formula; symmetry; case; theory; result; lab value
inverse perovskite Ca3SnO; -; +4.5% [001]/[110] shear strain; GGA-PBEsol; lowest optical phonon at the zone centre (negative if imaginary) 102.2 cm⁻¹; -
GaP (gallium(III) phosphide); -; -2% (001) biaxial strain; GGA-PBE; "lowest optical phonon at the zone centre (negative if imaginary) 353.5 cm⁻¹; mean electronic relative permittivity 10.47; long-wavelength refractive index (mean over directions) 3.237"; "unstrained GaP (cubic, F-43m): electronic permittivity 9.11; unstrained GaP (zincblende, F-43m): refractive index 3.36 (300 K)"
L12 scandium trialuminide; -; -; SevenNet-l3i5 (machine-learned potential); lowest optical phonon at the zone centre (negative if imaginary) 184.8 cm⁻¹; -
trigonal ZrSe2 (zirconium diselenide); P-3m1; ε_[1-100] = -2%, uniaxial; DFT-LDA; lowest optical phonon at the zone centre (negative if imaginary) 109.8 cm⁻¹; -
tetragonal ordered CdS0.5Te0.5; P4/mmm; -; r²SCAN; lowest optical phonon at the zone centre (negative if imaginary) -61.53 cm⁻¹; -
Ga4TeSeS2; P3m1; -2% uniaxial strain along [1-100]; PBE+D3(BJ); lowest optical phonon at the zone centre (negative if imaginary) 22.13 cm⁻¹; -
tetragonal ordered HgSe0.2Te0.8; I4/mmm; -; rev-vdW-DF2; lowest optical phonon at the zone centre (negative if imaginary) 20.58 cm⁻¹; -
tetragonal CsPbBr2I; P4/mmm; ε_[110] = +1.6%, uniaxial; GGA-PBEsol; lowest optical phonon at the zone centre (negative if imaginary) -29.39 cm⁻¹; -
trigonal ordered SbTe0.5Se0.5; P3m1; -; PBE+D3(BJ); lowest optical phonon at the zone centre (negative if imaginary) 22.75 cm⁻¹; -
orthorhombic Co2Ni2SnSi7; Fmm2; -; PET-OMat-S (machine-learned potential); lowest optical phonon at the zone centre (negative if imaginary) 124.5 cm⁻¹; -
trigonal LiAu2; P-3m1; -; r²SCAN; lowest optical phonon at the zone centre (negative if imaginary) 32.84 cm⁻¹; -
hexagonal CaInAs; P63/mmc; -; GGA-PBEsol; lowest optical phonon at the zone centre (negative if imaginary) 35.14 cm⁻¹; -